Q: What does HSE06 give for a Si dangling bond (backed by two O and one Si) near the interface of SiO2 on Si(001) (model 2) (0.9 Å into the amorphous SiO2 from interface 1) (remark: one site in one model; shallow levels aren't counted; the defect moves or rebonds away from this site)?
A: The q for all E<sub>F</sub> within the Si band gap is 1 e.